Computed values

α-aluminium oxide (R-3c), (O(i) + Hf(Al)) complex, charge 0, spin 1/2, about C1 symmetry, nucleus: O with 3 Al at 1.79 to 1.99 Å and 1 Hf at 2.00 Å, 3.77 Å from the atom with the most spin by PBEsol on HSE06 geometries (remark: this charge is never the stable one) => isotropic ¹⁷O hyperfine coupling a -8.71 MHz, axial ¹⁷O hyperfine coupling b (A∥ = a + 2b) -8.20 MHz, quadrupole coupling eQVzz/h of ¹⁷O 2.25 MHz, net spin on the atom (in its Voronoi cell) 0.045 electrons
rutile stannic oxide, point defect Ag(Sn), charge 0, spin 1/2, about C2h symmetry, nucleus: O with 2 Sn at 2.02 Å and 1 Ag at 2.17 Å, 2.17 Å from the atom with the most spin, mean of 2 alike by r2SCAN on HSE06 geometries (remark: in a test radical the isotropic part was over 25% off the all-electron value) => isotropic ¹⁷O hyperfine coupling a -81.6 MHz, axial ¹⁷O hyperfine coupling b (A∥ = a + 2b) -36.8 MHz